Computed values

## amorphous InGaZnO4 of low density (5.24 g/cm³), O atom (neighbours Ga at 1.82 Å (which has 3 O), Zn at 2.01 Å (4 O), In at 2.06 Å (6 O); 2.92 Å from the defect) at an O vacancy (charge +1; the missing O was bonded to 1 Ga and 2 Zn; nearest metals Ga at 1.8 Å, Zn at 2.0 Å, Zn at 2.2 Å, Zn at 3.0 Å and Ga at 3.6 Å)
HSE06 on r2SCAN geometries results
remark: a learned potential made the glass; this form is never the stable one in HSE06
s-like net spin within the atom's PAW radius: 0.007 electrons
p-orbital spin population in the atom's PAW sphere: 0.092 electrons

## amorphous In-Ga-Zn oxide (In:Ga:Zn = 2:1:3), Zn atom (neighbours O at 1.94, 1.95, 1.97 and 2.06 Å; nearest metal In at 3.06 Å; 2.56 Å from the defect) at an O vacancy holding one H (charge 0; as H on metal; the missing O was bonded to 2 In, 1 Ga and 1 Zn; nearest metals In at 1.7 Å, In at 1.8 Å, Ga at 2.5 Å, Zn at 2.6 Å and Zn at 3.2 Å)
LAK on r2SCAN geometries results
remark: not checked against measurements; a learned potential made the glass; the isotropic part lacks core polarization; this form is never the stable one in HSE06
Fermi contact term a<sub>iso</sub> for ⁶⁷Zn: -9.2 MHz
zinc-67 principal hyperfine parameter A of smallest magnitude: -7.9 MHz
⁶⁷Zn hyperfine principal value (intermediate in magnitude): -9.8 MHz
⁶⁷Zn hyperfine principal value (largest in magnitude): -9.9 MHz

## loss of one I atom from adsorbed SiI<sub>4</sub> to the Co/Si-terminated CoSi(100) surface, leaving SiI<sub>3</sub>* and I*
rev-vdW-DF2 results
remark: further bonds break past the saddle
length of the breaking Si-I bond in the transition state: 3.12 angstrom
imaginary frequency of the transition state (magnitude, rigid slab): 14 cm-1
net Bader charge on the adsorbate in the activated complex: -0.52 e
ZPE(TS) − ZPE(reactant state): -0.01 eV

## gas-phase reaction AsMe2(CF3) → AsMe2 + CF3
ωB97M-V//PBE0-D3(BJ) results
reaction enthalpy for bond cleavage at 298 K: 286.3 kJ/mol
Gibbs free energy of reaction at 298 K and 1 bar: 232 kJ/mol
Gibbs free energy of reaction at 500 K and 1 bar: 195 kJ/mol
Gibbs free energy of reaction at 700 K and 1 bar: 159 kJ/mol

## gas-phase conversion of NbCl<sub>5</sub> to Nb(NH<sub>2</sub>NH)Cl<sub>4</sub> via protonolysis by N<sub>2</sub>H<sub>4</sub> with release of HCl
PW6B95-D3(BJ)//ωB97X-D3(BJ) results
remark: the same calculation in ωB97M-V missed its lab check on activation energies
enthalpy of the singlet transition state for step 2 of 2 relative to the separated reactants at 298 K: -22.8 kJ/mol

## bilayer of α-In2Se3-type In2S3 (fourfold side down) in AbBcA CbBaC stacking, site order: bottom to top, uppercase = anion
HSE06-D3(BJ) on r2SCAN+rVV10 geometries results
remark: not checked against measurements; a layer's own planes slip at some shifts, so it may keep its form only by symmetry; sensitive to the layer spacing, which this method didn't relax
energy relative to AbBcA BaAcB stacking: 0.11 meV per unit cell

## [Cu(C<sub>3</sub>H<sub>5</sub>NO<sub>2</sub>S)(H<sub>2</sub>O)<sub>3</sub>] species in an aqueous medium, square pyramidal, doublet, ligand bound by 1 amine N and 1 thiol S; ligand, in any protonation state: L-cysteinate
B3LYP-D4/C-PCM with no outer waters results
largest harmonic vibrational wave number ν̃: 3824 cm-1

## aqueous conversion of [Ga(NH3)4(H2O)2]³⁺ (octahedral, singlet) to [Ga(NH3)4(H2O)]³⁺ (trigonal bipyramidal, singlet), water in the balanced reaction taken as liquid
r2SCAN-D4/SMD//B3LYP-D4 with no outer waters results
remark: not checked against measurements
standard Gibbs free energy change at 25 °C: 15.5 kJ/mol